Computed values

* cubic barium metastannate [Pm-3m, no. 221]: r2SCAN+rVV10 net spin moment 0.00 μB per atom